First-principles data

PrGeBi (Cmcm) by r2SCAN+rVV10 → calculated density 8.54 g/cm3, E$_{hull}$ (compound itself excluded from the hull) 27 meV per atom, Fermi-level density of states 0.29 per eV per atom
MnVO$_{3}$-I by r2SCAN+U → calculated density 4.82 g/cm3, E$_{hull}$ (compound itself excluded from the hull) 11 meV per atom
Mn$_{3}$Al (I4/mmm) by DFT-r2SCAN → calculated density 5.94 g/cm3, E$_{hull}$ (compound itself excluded from the hull) -24 meV per atom, cohesive energy per atom 3.51 eV per atom, Fermi-level density of states 0.54 per eV per atom
Fe6Ge2B (P-62m) by DFT-r2SCAN → calculated density 7.97 g/cm3, E$_{hull}$ (compound itself excluded from the hull) 22 meV per atom, cohesive energy per atom 4.76 eV per atom, Fermi-level density of states 0.51 per eV per atom
Co$_{24}$CS$_{32}$ (R-3m), no spin by DFT-r2SCAN → calculated density 5.07 g/cm3, cohesive energy per atom 4.19 eV per atom, Fermi-level density of states 0.598 per eV per atom
Bi3GeS6 (Cmc21) by r2SCAN+rVV10 → calculated density 5.92 g/cm3, E$_{hull}$ (compound itself excluded from the hull) 100 meV per atom, cohesive energy per atom 3.35 eV per atom, Fermi-level density of states 0.42 per eV per atom
Ta3Mo3N4 (P4mm) by DFT-r2SCAN → calculated density 12.72 g/cm3, E$_{hull}$ (compound itself excluded from the hull) 62 meV per atom, cohesive energy per atom 6.85 eV per atom, Fermi-level density of states 0.30 per eV per atom
triclinic CoV$_{2}$O$_{6}$ by r2SCAN+U → calculated density 4.28 g/cm3, E$_{hull}$ (compound itself excluded from the hull) -2 meV per atom
Mo3Si4 (I4/mmm) by DFT-r2SCAN → calculated density 6.94 g/cm3, E$_{hull}$ (compound itself excluded from the hull) 34 meV per atom, cohesive energy per atom 5.48 eV per atom, Fermi-level density of states 0.24 per eV per atom
PbTi$_{3}$O$_{7}$ (P2$_{1}$/m) by r2SCAN+rVV10 → calculated density 5.80 g/cm3, E$_{hull}$ (compound itself excluded from the hull) -4 meV per atom, cohesive energy per atom 6.47 eV per atom [lab value: density 5790 kg/m³ (monoclinic)]
La$_{5}$Si$_{4}$ (P4$_{1}$2$_{1}$2) by DFT-r2SCAN → calculated density 5.25 g/cm3, E$_{hull}$ (compound itself excluded from the hull) 6 meV per atom, cohesive energy per atom 5.03 eV per atom, Fermi-level density of states 0.71 per eV per atom [lab value: density 5.372 g/cm³ (X-ray)]
La$_{4}$Ru (I4$_{1}$/amd) by DFT-r2SCAN → calculated density 6.30 g/cm3, E$_{hull}$ (compound itself excluded from the hull) -44 meV per atom, cohesive energy per atom 4.65 eV per atom, Fermi-level density of states 1.03 per eV per atom
CuCd$_{2}$GaTe$_{4}$ (Pmn2$_{1}$) by r2SCAN+rVV10 → calculated density 5.89 g/cm3, E$_{hull}$ (compound itself excluded from the hull) 23 meV per atom, cohesive energy per atom 2.86 eV per atom
BaTiN2 (P4/nmm, No. 129) by DFT-r2SCAN → calculated density 5.55 g/cm3, E$_{hull}$ (compound itself excluded from the hull) -117 meV per atom, cohesive energy per atom 5.60 eV per atom
Y2AlGe3 (Pnma) by DFT-PBEsol → calculated density 5.73 g/cm3, E$_{hull}$ (compound itself excluded from the hull) 1 meV per atom, Fermi-level density of states 0.42 per eV per atom
Li$_{2}$CdZnP$_{2}$ (R3m) by DFT-r2SCAN → calculated density 4.09 g/cm3, E$_{hull}$ (compound itself excluded from the hull) 17 meV per atom, cohesive energy per atom 2.68 eV per atom
ZrFeSi (Pnma) by DFT-r2SCAN → calculated density 6.29 g/cm3, E$_{hull}$ (compound itself excluded from the hull) -41 meV per atom, cohesive energy per atom 5.71 eV per atom, Fermi-level density of states 0.25 per eV per atom
YHgIn (P-62m) by DFT-r2SCAN → calculated density 9.10 g/cm3, E$_{hull}$ (compound itself excluded from the hull) 55 meV per atom, cohesive energy per atom 2.89 eV per atom, Fermi-level density of states 0.39 per eV per atom
Cs3Te2S (P-62m) by r2SCAN+rVV10 → calculated density 3.99 g/cm3, E$_{hull}$ (compound itself excluded from the hull) 41 meV per atom, cohesive energy per atom 2.82 eV per atom
ZnAuB4C16N16 (C2/m) by r2SCAN+rVV10 → calculated density 2.05 g/cm3, E$_{hull}$ (compound itself excluded from the hull) 659 meV per atom, cohesive energy per atom 5.74 eV per atom
KSO$_{2}$Br (Pmmn) by r2SCAN+rVV10 → calculated density 2.79 g/cm3, E$_{hull}$ (compound itself excluded from the hull) 50 meV per atom, cohesive energy per atom 3.70 eV per atom
Cu2MgSiS4 (Pmn21) by r2SCAN+rVV10 → calculated density 3.47 g/cm3, E$_{hull}$ (compound itself excluded from the hull) 8 meV per atom, cohesive energy per atom 4.24 eV per atom [lab value: density 3.392 g/cm³ (orthorhombic, from X-ray cell)]
Hg$_{8}$Cd$_{7}$PdO$_{16}$ (C2/m) by DFT-HSE06 → calculated density 8.69 g/cm3, E$_{hull}$ (compound itself excluded from the hull) 34 meV per atom
BaAg$_{2}$Te$_{2}$ (Pnma) by DFT-r2SCAN → calculated density 6.65 g/cm3, E$_{hull}$ (compound itself excluded from the hull) -21 meV per atom, cohesive energy per atom 3.39 eV per atom